[GW (G₀W₀@PBE)] C (space group Fd-3m): calculated energy gap = 5.47 eV [experiment: band gap = 5.45 eV (diamond, undoped)]